{"formula": "CePt₄Al₄", "sg": "Cmme", "xc": "r2SCAN meta-GGA", "atomic volume [Å³/atom]": 17.0}